Simulation summary

formula; case; functional; remark; result
amorphous Si3N4 surface with 4.3 NH2 nm⁻² and 4.3 NH nm⁻²; "reaction [C4H11O3Si]* + Mo(CO)6 → [C4H11O3Si]Mo(CO)5* + CO at a full inhibitor layer of butyltrihydroxysilane (bound by Si(nBu)(OH)3 + NH2* → SiC4H11O3* + NH3; 3.4 per nm²), less one molecule per cell,, cell footprint 1.16 nm², gas pressure set to 10 Pa"; transition-state theory on HSE06-D3(BJ)//r2SCAN+rVV10; "not checked against measurements; an unconfirmed saddle; its edge-sharing tetrahedra may be unusually reactive; one patch of a glass that a learned potential made; the reference layer relaxed to a lower form; the slab has a lower form; with estimated vibrations"; "Arrhenius activation energy Ea with the adsorbed state as initial state, T = 250 °C 1.51 eV; base-10 logarithm of the unimolecular rate constant from the adsorbed state in s⁻¹ at 250 °C -2.9; log10 kr (reverse reaction, kr in s⁻¹) at 250 °C 6.1; base-10 logarithm of the reactive sticking coefficient, 250 °C -12.1"
Cu2O(100) with 5.6 bridging OH per nm² (a model of copper's native oxide), carrying the product of O-H* + MoCl5 → O-MoCl4* + HCl; reaction MoCl4* + H2 → MoHCl3* + HCl, cell footprint 1.43 nm², gas pressure set to 10 Pa; transition-state theory on optB88-vdW//r2SCAN+rVV10; "not checked against measurements; a lower path may exist"; "Arrhenius activation energy Ea with the adsorbed state as initial state, T = 250 °C 1.12 eV; base-10 logarithm of the unimolecular rate constant from the adsorbed state in s⁻¹ at 250 °C 0.7; log10 kr (reverse reaction, kr in s⁻¹) at 250 °C 11.5; base-10 logarithm of the reactive sticking coefficient, 250 °C -13.9"
amorphous HfO2 with 6.7×10¹⁴ OH/cm²; "reaction [C2H5O]* + HfI4 → I* + [C2H5O]HfI3 at a full inhibitor layer of ethanol (bound by EtOH + OH* → C2H5O* + H2O; 5.9 per nm²), less one molecule per cell,, cell footprint 1.19 nm², gas pressure set to 10 Pa"; transition-state theory on optB88-vdW//r2SCAN+rVV10; "not checked against measurements; a lower path may exist; from a constrained structure, not a true saddle; one patch of a glass that a learned potential made; the top may be a constrained point on the way into the layer; with estimated vibrations"; "Arrhenius activation energy Ea with the adsorbed state as initial state, T = 250 °C 0.68 eV; base-10 logarithm of the unimolecular rate constant from the adsorbed state in s⁻¹ at 250 °C 5.5; base-10 logarithm of the reactive sticking coefficient, 250 °C -3.9"
bare Cu(111) slab; "reaction [C5H4N]* + Ru(dmbd)(CO)3 → [C5H4N]Ru(dmbd)(CO)2* + CO (Ru(dmbd)(CO)3 = tricarbonyl(2,3-dimethylbutadiene)ruthenium) at a full inhibitor layer of pyridine (bound by pyridine → C5H4N* + ½ H2; 4.7 per nm²), cell footprint 1.48 nm², gas pressure set to 10 Pa"; transition-state theory on rev-vdW-DF2//r2SCAN+rVV10; "not checked against measurements; from a constrained structure, not a true saddle; with estimated vibrations"; "Arrhenius activation energy Ea with the adsorbed state as initial state, T = 250 °C 2.92 eV; base-10 logarithm of the unimolecular rate constant from the adsorbed state in s⁻¹ at 250 °C -17.1; base-10 logarithm of the reactive sticking coefficient, 250 °C -32.3"
amorphous SiO2 with 4.1 OH per nm²; "reaction [C4H9O3P]H* + MoOCl4 → [C4H9O3P]MoOCl3* + HCl at a full inhibitor layer of butylphosphonic acid (bound by BuPO3H2 + OH* → PC4H10O3* + H2O; 3.4 per nm²), 1.45 nm² cell, gas at 10 Pa"; transition-state theory on HSE06-D3(BJ)//r2SCAN+rVV10; "not checked against measurements; an unconfirmed saddle; one patch of a glass that a learned potential made; the slab has a lower form; with estimated vibrations"; "Arrhenius activation energy Ea with the adsorbed state as initial state, T = 400 °C 0.94 eV; base-10 logarithm of the unimolecular rate constant from the adsorbed state in s⁻¹ at 400 °C 5.5; base-10 logarithm of the reactive sticking coefficient, 400 °C -5.8"
bare Ru(0001) slab; "reaction AlH3(NMe3) → AlH2(NMe3)* + H* (AlH3(NMe3) = trihydrido(trimethylamine)aluminium) at a full inhibitor layer of aniline (bound by aniline → C6H6N* + ½ H2; 1.9 per nm²), cell footprint 1.57 nm², gas pressure set to 10 Pa"; transition-state theory on optB88-vdW//r2SCAN+rVV10; "not checked against measurements; with estimated vibrations"; "Arrhenius activation energy Ea with the adsorbed state as initial state, T = 250 °C 0.24 eV; base-10 logarithm of the unimolecular rate constant from the adsorbed state in s⁻¹ at 250 °C 10.8; base-10 logarithm of the reactive sticking coefficient, 250 °C 0.0"
amorphous Al2O3 with 7.2 OH per nm²; "reaction O-H* + MoO2Cl2 → O-MoO2Cl* + HCl at a full inhibitor layer of bis(dimethylamino)dimethylsilane (bound by SiMe2(NMe2)2 + H* → SiC4H12N* + C2H7N; 1.8 per nm²), less one molecule per cell,, 1.11 nm² cell, gas at 10 Pa"; transition-state theory on HSE06-D3(BJ)//r2SCAN+rVV10; "not checked against measurements; one patch of a glass that a learned potential made; the slab has a lower form; with estimated vibrations"; "Arrhenius activation energy Ea with the adsorbed state as initial state, T = 400 °C 0.70 eV; base-10 logarithm of the unimolecular rate constant from the adsorbed state in s⁻¹ at 400 °C 8.0; log10 kr (reverse reaction, kr in s⁻¹) at 400 °C 8.5; Arrhenius-form activation energy for release of the gaseous product from the surface at 400 °C 0.46 eV; log10 of the desorption rate constant of the gaseous product in s⁻¹ at 400 °C 12.0; base-10 logarithm of the reactive sticking coefficient, 400 °C 0.0"
amorphous Ta2O5 with 4.7 OH per nm²; "reaction C6H6N* + H2O → aniline + OH* at a full inhibitor layer of aniline (bound by aniline + OH* → C6H6N* + H2O; 3.9 per nm²), 1.27 nm² cell, gas at 10 Pa"; transition-state theory on optB88-vdW//r2SCAN+rVV10; "r2SCAN+rVV10 missed its lab check on layers' densities and losses; one patch of a glass that a learned potential made; the slab has a lower form"; "Arrhenius activation energy Ea with the adsorbed state as initial state, T = 250 °C 0.46 eV; base-10 logarithm of the unimolecular rate constant from the adsorbed state in s⁻¹ at 250 °C 7.8; log10 kr (reverse reaction, kr in s⁻¹) at 250 °C 4.2; Arrhenius-form activation energy for release of the gaseous product from the surface at 250 °C 1.42 eV; log10 of the desorption rate constant of the gaseous product in s⁻¹ at 250 °C 4.6; base-10 logarithm of the reactive sticking coefficient, 250 °C -1.4"
bare TiSi2(001) in the C54 phase; "reaction RuCp2 → C10H9Ru* + H* (by C-H scission, with further changes of bonds; RuCp2 = bis(cyclopentadienyl)ruthenium), cell footprint 1.57 nm², gas pressure set to 10 Pa"; transition-state theory on r2SCAN+rVV10; "this method missed its lab check on sticking probabilities; a higher saddle may lie on the way; includes a rearrangement of the surface; other bonds change too; the adsorbed molecule has a nearly broken bond; the slab has a lower form"; "Arrhenius activation energy Ea with the adsorbed state as initial state, T = 250 °C 0.23 eV; log10 of the first-order pre-exponential factor for reaction of the adsorbed species in s⁻¹ at 250 °C 13.1; base-10 logarithm of the unimolecular rate constant from the adsorbed state in s⁻¹ at 250 °C 10.9"
bare tetragonal W2N(001), of the β-Mo2N type; reaction MoO2Cl2 → MoO2Cl* + Cl*, cell footprint 1.46 nm², gas pressure set to 10 Pa; transition-state theory on r2SCAN+rVV10; "this method missed its lab check on sticking probabilities; a lower path may exist; the slab has a lower form"; "Arrhenius activation energy Ea with the adsorbed state as initial state, T = 250 °C 0.45 eV; log10 of the first-order pre-exponential factor for reaction of the adsorbed species in s⁻¹ at 250 °C 13.0; base-10 logarithm of the unimolecular rate constant from the adsorbed state in s⁻¹ at 250 °C 8.6; log10 of the forward turnover frequency in s⁻¹ at 250 °C, neglecting the reverse reaction 4.2"
bare Mo(110); "reaction MoCp2H2 → C10H11Mo* + H* (by C-H scission; MoCp2H2 = bis(cyclopentadienyl)dihydridomolybdenum) at a full inhibitor layer of butanethiol (bound by BuSH → C4H9S* + ½ H2; 5.9 per nm²), less one molecule per cell,, 1.54 nm² cell, gas at 10 Pa"; transition-state theory on rev-vdW-DF2//r2SCAN+rVV10; "not checked against measurements; from a constrained structure, not a true saddle; the inhibitors move aside, over an unknown barrier; the top may be a constrained point on the way into the layer; with estimated vibrations"; "Arrhenius activation energy Ea with the adsorbed state as initial state, T = 250 °C 1.32 eV; base-10 logarithm of the unimolecular rate constant from the adsorbed state in s⁻¹ at 250 °C -0.7; log10 kr (reverse reaction, kr in s⁻¹) at 250 °C 7.8; base-10 logarithm of the reactive sticking coefficient, 250 °C -14.2"
bare W(110); "reaction HfCp(NMe2)3 → C11H22HfN3* + H* (by C-H scission; HfCp(NMe2)3 = (cyclopentadienyl)tris(dimethylamido)hafnium) at a full inhibitor layer of ethanethiol (bound by EtSH → C2H5S* + ½ H2; 6.1 per nm²), 1.48 nm² cell, gas at 10 Pa"; transition-state theory on rev-vdW-DF2//r2SCAN+rVV10; "not checked against measurements; an unconfirmed saddle; with estimated vibrations"; "Arrhenius activation energy Ea with the adsorbed state as initial state, T = 250 °C 2.68 eV; base-10 logarithm of the unimolecular rate constant from the adsorbed state in s⁻¹ at 250 °C -17.6; base-10 logarithm of the reactive sticking coefficient, 250 °C -34.7"
amorphous MoO3 with 4.1 OH/nm² (model of the native oxide on Mo); reaction OH* + EtOH → OEt* + H2O (EtOH = ethanol), cell footprint 1.46 nm², gas pressure set to 10 Pa; transition-state theory on ωB97M-V//r2SCAN+rVV10; "r2SCAN+rVV10 missed its lab check on sticking probabilities; one patch of a glass that a learned potential made"; "Arrhenius activation energy Ea with the adsorbed state as initial state, T = 250 °C 0.98 eV; base-10 logarithm of the unimolecular rate constant from the adsorbed state in s⁻¹ at 250 °C 3.1; base-10 logarithm of the reactive sticking coefficient, 250 °C -5.2"
Si(100)-(2×1) with two H per dimer, one on each dimer atom; reaction PH3 → PH2* + H* (opening one of the surface's Si-Si bonds), cell footprint 1.18 nm², gas pressure set to 10 Pa; transition-state theory on r2SCAN+rVV10; this method missed its lab check on sticking probabilities; "Arrhenius activation energy Ea with the adsorbed state as initial state, T = 250 °C 1.48 eV; log10 of the first-order pre-exponential factor for reaction of the adsorbed species in s⁻¹ at 250 °C 11.4; base-10 logarithm of the unimolecular rate constant from the adsorbed state in s⁻¹ at 250 °C -2.9; log10 kr (reverse reaction, kr in s⁻¹) at 250 °C -3.3; log10 of the forward turnover frequency in s⁻¹ at 250 °C, neglecting the reverse reaction -11.8"